{"compound": "Sc5SbTe4", "space_group": "R-3m", "method": "r2SCAN+rVV10", "calculated density [g/cm³]": 5.61, "energy above the convex hull of competing phases [meV atom⁻¹]": -1, "cohesive energy (E_coh) [eV per atom]": 4.70, "density of states at the Fermi level [per eV per atom]": 0.60}
{"compound": "AlRuTi2", "space_group": "P4/mmm", "method": "DFT-r2SCAN", "calculated density [g/cm³]": 6.14, "energy above the convex hull of competing phases [meV atom⁻¹]": 92, "cohesive energy (E_coh) [eV per atom]": 5.36, "density of states at the Fermi level [per eV per atom]": 0.69}
{"compound": "Cu2CdGeSe2S2", "space_group": "C2", "method": "DFT-r2SCAN", "calculated density [g/cm³]": 5.20, "energy above the convex hull of competing phases [meV atom⁻¹]": 12, "cohesive energy (E_coh) [eV per atom]": 3.42}
{"compound": "Sr2Cu2ZnO2S2", "space_group": "I4/mmm", "method": "DFT-r2SCAN", "calculated density [g/cm³]": 5.44, "energy above the convex hull of competing phases [meV atom⁻¹]": 76, "cohesive energy (E_coh) [eV per atom]": 4.37}
{"compound": "kyawthuite (BiSbO4)", "space_group": "C2/c", "system": "no spin", "method": "DFT-r2SCAN", "calculated density [g/cm³]": 8.31, "cohesive energy (E_coh) [eV per atom]": 4.21}
{"compound": "Hf2CuAs", "space_group": "P21/m", "method": "DFT-r2SCAN", "calculated density [g/cm³]": 11.84, "energy above the convex hull of competing phases [meV atom⁻¹]": 9, "cohesive energy (E_coh) [eV per atom]": 5.57, "density of states at the Fermi level [per eV per atom]": 0.52}
{"compound": "SnZnLi2Te4", "space_group": "I-42m", "method": "r2SCAN+rVV10", "calculated density [g/cm³]": 4.81, "energy above the convex hull of competing phases [meV atom⁻¹]": 17, "cohesive energy (E_coh) [eV per atom]": 2.93}
{"compound": "PbCsIBr2", "space_group": "P4/mbm", "method": "DFT-r2SCAN", "calculated density [g/cm³]": 4.85, "energy above the convex hull of competing phases [meV atom⁻¹]": 11, "cohesive energy (E_coh) [eV per atom]": 2.88}
{"compound": "Cu16Cd8TiSn7Te32", "space_group": "I-42m", "method": "r2SCAN+rVV10", "calculated density [g/cm³]": 6.04, "energy above the convex hull of competing phases [meV atom⁻¹]": 28, "cohesive energy (E_coh) [eV per atom]": 3.14}
{"compound": "GdO(NO2)", "space_group": "Cmme", "method": "r2SCAN+rVV10", "calculated density [g/cm³]": 5.28, "energy above the convex hull of competing phases [meV atom⁻¹]": 163, "cohesive energy (E_coh) [eV per atom]": 5.43}
{"compound": "PbZnCa", "space_group": "P63mc", "method": "DFT-r2SCAN", "calculated density [g/cm³]": 6.99, "energy above the convex hull of competing phases [meV atom⁻¹]": -13, "cohesive energy (E_coh) [eV per atom]": 2.61, "density of states at the Fermi level [per eV per atom]": 0.10}
{"compound": "SrNi10Sb6", "space_group": "Pnma", "method": "DFT-r2SCAN", "calculated density [g/cm³]": 8.03, "energy above the convex hull of competing phases [meV atom⁻¹]": 55, "cohesive energy (E_coh) [eV per atom]": 3.97, "density of states at the Fermi level [per eV per atom]": 0.40}
{"compound": "Ni5Co2Li", "space_group": "P4/mmm", "method": "DFT-r2SCAN", "calculated density [g/cm³]": 8.20, "energy above the convex hull of competing phases [meV atom⁻¹]": 42, "cohesive energy (E_coh) [eV per atom]": 4.26, "density of states at the Fermi level [per eV per atom]": 0.66}
{"compound": "HgCu2SiS4", "space_group": "Pmn21", "method": "DFT-r2SCAN", "calculated density [g/cm³]": 5.24, "energy above the convex hull of competing phases [meV atom⁻¹]": -1, "cohesive energy (E_coh) [eV per atom]": 3.58, "measured": "density = 5.218 g/cm³ (wurtz-stannite, 300 K, X-ray)"}
{"compound": "NbTa7Y8Sr16O48", "space_group": "I4/m", "method": "DFT-r2SCAN", "calculated density [g/cm³]": 6.23, "energy above the convex hull of competing phases [meV atom⁻¹]": 16, "cohesive energy (E_coh) [eV per atom]": 6.68}
{"compound": "MoSc2Ba3O9", "space_group": "P-3m1", "method": "DFT-r2SCAN", "calculated density [g/cm³]": 5.88, "energy above the convex hull of competing phases [meV atom⁻¹]": -59, "cohesive energy (E_coh) [eV per atom]": 6.27}
{"compound": "V4C3", "space_group": "Cmmm", "method": "DFT-r2SCAN", "calculated density [g/cm³]": 5.77, "energy above the convex hull of competing phases [meV atom⁻¹]": 64, "cohesive energy (E_coh) [eV per atom]": 6.51, "density of states at the Fermi level [per eV per atom]": 0.61}
{"compound": "Zn24Mg11GeO36", "space_group": "Fmm2", "method": "r2SCANh", "calculated density [g/cm³]": 4.85, "energy above the convex hull of competing phases [meV atom⁻¹]": 79}
{"compound": "Pt2TiMg", "space_group": "P4/mmm", "method": "r2SCAN+rVV10", "calculated density [g/cm³]": 12.55, "energy above the convex hull of competing phases [meV atom⁻¹]": -16, "cohesive energy (E_coh) [eV per atom]": 5.67, "density of states at the Fermi level [per eV per atom]": 0.35}
{"compound": "Sr2AuBi", "space_group": "Fm-3m", "method": "DFT-r2SCAN", "calculated density [g/cm³]": 7.63, "energy above the convex hull of competing phases [meV atom⁻¹]": 37, "cohesive energy (E_coh) [eV per atom]": 3.30}
{"compound": "GaFe15Ge4", "space_group": "P4/mmm", "method": "DFT-r2SCAN", "calculated density [g/cm³]": 8.13, "energy above the convex hull of competing phases [meV atom⁻¹]": 0, "cohesive energy (E_coh) [eV per atom]": 4.50, "density of states at the Fermi level [per eV per atom]": 0.38}
{"compound": "Ni4Hf3Ge2As2", "space_group": "Immm", "system": "no spin", "method": "r2SCAN+rVV10", "calculated density [g/cm³]": 11.06, "cohesive energy (E_coh) [eV per atom]": 5.63, "density of states at the Fermi level [per eV per atom]": 0.257}
{"compound": "GeVO5P", "space_group": "P-1", "method": "r2SCAN+U", "calculated density [g/cm³]": 3.91, "energy above the convex hull of competing phases [meV atom⁻¹]": 45}
{"compound": "Pb3(BO3)2", "space_group": "C2/m", "method": "optB86b-vdW", "calculated density [g/cm³]": 7.39, "energy above the convex hull of competing phases [meV atom⁻¹]": 16}